Computed values

- ordered Hf0.5Ti0.5NBr0.25Cl0.75 (Pm): PBE+D3(BJ) (remark: doubtful) hole mass (harmonic mean over directions) 0.448 m_e
- MoO3-II (P2_1/m), 2D sheet, 1 layer: vdW-DF2 hole mass (harmonic mean over directions) 1.283 m_e
- ordered ZnSn0.25Ge0.25Si0.5N2 (P1): PW91 hole mass (harmonic mean over directions) 0.626 m_e, energy of mixing from Zn2GeSiN4 and Zn2SnSiN4 in the Pc structure 1.020 meV/atom
- ordered Cd0.75Zn0.25Se0.25S0.25Te0.5 (Cm): PBE hole mass (harmonic mean over directions) 0.164 m_e, energy of mixing from Cd3ZnSe2Te2 and Cd3ZnS2Te2 in the Cmm2 structure 0.921 meV/atom
- ordered MoS1.5Te0.5 (Cm): PBE+D3(BJ) hole mass (harmonic mean over directions) 0.942 m_e
- NaLi2Sc3N3Cl3 (Cm): revPBE (remark: doubtful) hole mass (harmonic mean over directions) 4.913 m_e
- In5AlP6 (Pmm2): r2SCAN hole mass (harmonic mean over directions) 0.230 m_e
- Ga3AlN2P2 (Cm): r2SCAN hole mass (harmonic mean over directions) 0.458 m_e